Crystal	Symmetry	System	Functional	Volume [Å³ per atom]
TaRhAu	I4mm	-2.4% isotropic strain within the (001) plane	PET-OMat-S (machine-learned potential)	16.2